Compound  Space group  System  lab value  Method  Remark  Result
orthorhombic MoS8VW2  #25  -  -  PET-OMAD-S (machine-learned potential)  doubtful: it includes the strain energy of another functional's geometry  formation energy -0.95 eV per atom
rutile (O2Ti)  -  Ti-site Pd, doped with 25% palladium  undoped O2Ti (rutile, P42/mnm): band gap = 3.05 eV (crystalline)  DFT-PBEsol  -  computed widest gap near the Fermi level 0.225 eV; computed gap between filled and empty levels 0.225 eV
CaPbMo2O8  I-4  -  -  HSE06@PBE  -  computed widest gap near the Fermi level 4.159 eV; computed gap between filled and empty levels 4.159 eV
monoclinic Na6Sn2Zn  #12  (010) surface plane, t_film = 8.1 Å  -  DFT-PBE  -  density of states within about 0.2 eV of the Fermi level 0.379 states/eV per atom
hexagonal Ni2SSe  #187  -  -  PET-OMat-S (machine-learned potential)  -  bulk modulus 118 GPa
orthorhombic Ag2Li3Mg3  #38  Li-site Cd (site 1 of 2), substituted fraction x = 1/12  -  PET-OMat-S (machine-learned potential)  -  substitution energy -0.19 eV
orthorhombic B8NbTaTi2  #47  -  -  DFT-PBEsol  -  computed band gap 0.00 eV
ThCr2Si2-type As2BaRu2  -  As-site Ga, substituted fraction x = 1/10  -  DFT-r2SCAN  -  density of states within about 0.4 eV of the Fermi level 0.381 states/eV per atom